Crystal	Space group	Theory	Remark	ΔH<sub>f</sub> [eV/atom]	measured
CsAuO<sub>2</sub>	C2/m, monoclinic	HSE06 hybrid DFT	doubtful: two programs disagree under PBEsol	-0.6	-
Sc<sub>6</sub>Ir<sub>3</sub>CuAg<sub>2</sub>	Immm, orthorhombic	HSE06 hybrid DFT	-	-0.8	-
Ba<sub>2</sub>Al	I4/mmm, tetragonal	r2SCAN meta-GGA	-	-0.1	-
Au<sub>3</sub>Cu	P4/mmm, tetragonal	rev-vdW-DF2	-	0.0	Au3Cu (phase not stated): formation enthalpy = -16.1 kJ/mol (298 K)
Pd<sub>2</sub>PtAu	P4/mmm, tetragonal	RPA@PBEsol	doubtful: it includes the strain energy of another functional's geometry	0.0	-
Mo<sub>2</sub>Al<sub>3</sub>	P4/m, tetragonal	PET-MAD-S 1.6 (machine-learned potential)	-	-0.2	-
Ba3SnN	Pm-3m	LAK	-	-0.6	-
LaAsS<sub>2</sub>	Cm, monoclinic	DFT (PBEsol)	-	-1.3	-
La<sub>2</sub>InGaO<sub>6</sub>	R-3, rhombohedral	HSE06 hybrid DFT	-	-2.7	-
InAl<sub>2</sub>As<sub>2</sub>Sb	Cm, monoclinic	HSE06 hybrid DFT	-	-0.4	-
InSbSe<sub>3</sub>	Cmc2<sub>1</sub>, orthorhombic	DFT-LDA	-	-0.4	-
Tl<sub>3</sub>Ga<sub>3</sub>S<sub>3</sub>Te<sub>2</sub>Se	P31m, trigonal	r²SCAN+D3(BJ)	-	-0.3	-
InGa<sub>2</sub>Ge	P4/mmm, tetragonal	OFR2	-	0.2	-
Ba<sub>2</sub>SrCaSe<sub>4</sub>	P2/m, monoclinic	DFT (PBEsol)	-	-2.0	-
TiAu<sub>2</sub>Al	P6<sub>3</sub>/mmc, hexagonal	vdW-DF2	-	-0.3	-
Ag<sub>3</sub>InCu<sub>2</sub>Sn<sub>2</sub>	Amm2, orthorhombic	DFT (PBEsol)	-	0.1	-